DFT results

r2SCAN+rVV10 gives Sc4As3Te [Cmmm] a magnetization M of 0.00 μ_B/atom.
r²SCAN gives AgLaBaO2 [Cmcm] a magnetization M of 0.00 μ_B/atom.
r²SCAN predicts that Zn5Pd6 [I4/mmm] has a magnetization M of 0.00 μ_B/atom.
HSE06 predicts that NbAg7S6 [Pc] has a magnetization M of 0.00 μ_B/atom.
r2SCAN+U gives TiCuGd2O6 [Pmc21] (remark: the magnetic order is undecided) a magnetization M of 0.03 μ_B/atom.
r2SCAN+rVV10 gives ordered NaCuSe0.5S0.5 [Pmmn] a magnetization M of 0.00 μ_B/atom.
SCAN gives Be2IrW [Fm-3m] a magnetization M of 0.33 μ_B/atom.
r²SCAN predicts that CsAgCuTaTe4 [Ama2] has a magnetization M of 0.00 μ_B/atom.
r²SCAN predicts that Au3PdNa4 [Im-3m] has a magnetization M of 0.00 μ_B/atom.
r2SCANh predicts that Ag2SrO4 [I41/a] has a magnetization M of 0.00 μ_B/atom.
r²SCAN predicts that Cd2Si3Se6S2 [P2] has a magnetization M of 0.00 μ_B/atom.
r²SCAN gives Ni8LaSr2CsP8 [P4/nmm] a magnetization M of 0.00 μ_B/atom.
r2SCAN+rVV10 predicts that BeHfB [P-6m2] has a magnetization M of 0.00 μ_B/atom.
r²SCAN gives CoBO3 [P-31c] a magnetization M of 0.00 μ_B/atom.
r²SCAN gives MgZn4InAlO8 [R3m] a magnetization M of 0.00 μ_B/atom.
r²SCAN predicts that ZnCo [Pmma] has a magnetization M of 0.00 μ_B/atom.
r2SCAN+rVV10 gives 3R-MoSe2 [R3m] a magnetization M of 0.00 μ_B/atom.
HSE06 gives Cs2Nd2SeO6TeI4 [P1] (remark: 4f moments left out) a magnetization M of 0.00 μ_B/atom.
r²SCAN gives TlTe2O6 [C2/m] a magnetization M of 0.00 μ_B/atom.
r2SCAN+D4 gives LaAsS [Pnma] a magnetization M of 0.00 μ_B/atom.
r2SCAN+D4 predicts that V2Ga2PtTe7 [P3m1] (remark: the magnetic order is undecided) has a magnetization M of 0.36 μ_B/atom.
r²SCAN gives Be3N [P-3m1] a magnetization M of 0.00 μ_B/atom.
r2SCAN+U predicts that WAu4O5 [I-4] has a magnetization M of 0.00 μ_B/atom.
r2SCAN+U predicts that Ni3B7O13I [R3c] has a magnetization M of 0.00 μ_B/atom.
r2SCAN+rVV10 predicts that TaCsI6 [C2/c] has a magnetization M of 0.00 μ_B/atom.
r²SCAN gives V3Mg4AgO12 [I-42d] a magnetization M of 0.00 μ_B/atom.
r2SCAN+U gives Ti2MnCu2O8 [Pmn21] a magnetization M of 0.08 μ_B/atom.
r²SCAN predicts that Ag [Pnnm] has a magnetization M of 0.00 μ_B/atom.
r²SCAN predicts that IrOsRe6 [P-6m2] has a magnetization M of 0.00 μ_B/atom.
r2SCAN+rVV10 predicts that ordered Mg0.5Zn0.5Se [R3m] has a magnetization M of 0.00 μ_B/atom.
r2SCAN+U predicts that MgRh2TiO6 [R3] has a magnetization M of 0.00 μ_B/atom.
r²SCAN predicts that Ga2Cr3O12 [R-3] has a magnetization M of 0.00 μ_B/atom.